Computed values

amorphous SiO₂ with 4.1 Si-CH₃ per nm², one impact of a neutral 25 eV Xe atom, incident along the normal, aimed at a point 0.1 Å from the highest Si atom, on a line that passes 1.28 Å from H 1.7 Å above the top and 1.40 Å from C 0.8 Å above the top, slab at 0 K | r²SCAN molecular dynamics (remark: not checked against measurements; one trajectory, not a mean; a learned potential made the glass) | number of the slab's bonds left broken (between the atoms that remain, after relaxing): 0.00 | number of new bonds in the slab (between the atoms that remain, after relaxing): 0.00
MoS₂ (monolayer), one impact of a neutral 25 eV O atom, incident along the normal, on a line that passes 1.44 Å from S at the top and 1.89 Å from S at the top, slab at 0 K | r²SCAN molecular dynamics (remark: not checked against measurements; one trajectory, not a mean) | number of the slab's bonds left broken: 0.00